{"compound": "orthorhombic ordered InP₀.₂₅As₀.₅Sb₀.₂₅", "space_group": "Amm2", "system": "neutral Sb on the In site (Sb_In) (next to 2 As and 2 Sb), 32-atom supercell, elemental reference states", "method": "PBEsol+D3", "remark": "doubtful: it includes the strain energy of another functional's geometry", "defect formation energy [eV]": 1.37}
{"compound": "hexagonal LiNbO₂ (lithium niobite)", "space_group": "P6₃/mmc", "system": "(112̄0)-oriented surface, 7.2 Å thick film", "method": "DFT-HSE06", "calculated band gap [eV]": 1.01}
{"compound": "orthorhombic Si₂CN₄", "space_group": "Aea2", "method": "PBE0@PBE", "calculated smallest direct gap [eV]": 6.546}
{"compound": "triclinic AlSb (aluminum antimonide)", "space_group": "P1", "system": "neutral H interstitial (Hᵢ), Sb-rich environment, 30 atoms per supercell", "method": "DFT-PBE", "remark": "doubtful: it includes the strain energy of another functional's geometry", "defect formation energy [eV]": 0.31}